When SiCl2CH3 adsorbed on Co/Si-terminated CoSi(100) is calculated with RPBE//rev-vdW-DF2 (remark: the same calculation in rev-vdW-DF2 missed its lab check), the formation energy (against CH4(g), SiH4(g), HCl(g) and H2(g)) is -1.63 eV. We ran DFT-r2SCAN on a neutral Ta vacancy in TaN (space group P-6m2) (rich limits set by the pure elements or spontaneous vacancies, ignoring other compounds) (remark: not checked against measurements) and found that its formation energy (Ta-rich) is 3.66 eV and its formation energy (N-rich) is 1.00 eV. We ran r²SCAN+rVV10//rev-vdW-DF2 on COH adsorbed on Al/Ir-terminated IrAl(110) (remark: the same calculation in rev-vdW-DF2 missed its lab check) and found that its formation energy (against CH4(g), H2O(g) and H2(g)) is 1.51 eV. We ran RPBE//rev-vdW-DF2 on Ir(C2H4)(CO)3 on Ir(111) (remark: the same calculation in rev-vdW-DF2 missed its lab check; a ligand is bound by another atom than usual; some starts fell apart, so it may be short-lived) and found that its formation energy (against Ir(s), CH4(g), H2O(g) and H2(g)) is 6.68 eV. When CH3C(N)NC(CH2)CO on Cu(111) is calculated with rev-vdW-DF2 (remark: this method missed its lab check), the formation energy (against CH4(g), H2O(g), NH3(g) and H2(g)) is 8.24 eV. When interstitial O in amorphous In-Ga-Zn oxide (In:Ga:Zn = 2:3:1) (at a site where it rests at charge 0 as a peroxide ion, with O bonded to Ga at 1.97 Å, In at 2.33 Å, In at 2.58 Å, and O bonded to In at 2.29 Å, In at 2.43 Å, Fermi level at the conduction band minimum, against ½O2) is calculated with HISS (remark: a learned potential made the glass; not checked against measurements, and a related check on crystals missed; a single hole may be bound too weakly; one site in one model), the formation energy (charge -1) is -0.45 eV. We ran DFT-r2SCAN on O_i near the a-Al2O3/a-InGaZnO4 interface (5.3 Å into the amorphous InGaZnO4 from interface 2, bonded to 1 Ga + 1 O + 1 Zn at charge +2, bonded to 1 Ga + 2 In at charge -2, Fermi level at the VBM of amorphous InGaZnO4, against O2 molecules) (remark: one site in one model; not checked against measurements) and found that its formation energy (charge +1) is 0.39 eV, its formation energy (charge 0) is 1.00 eV and its formation energy (charge -1) is 2.10 eV. When SiFCH3 adsorbed on Si-terminated hexagonal MoSi2(10-11) is calculated with r²SCAN+rVV10//rev-vdW-DF2 (remark: the same calculation in rev-vdW-DF2 missed its lab check), the formation energy (against CH4(g), SiH4(g), HF(g) and H2(g)) is -1.95 eV.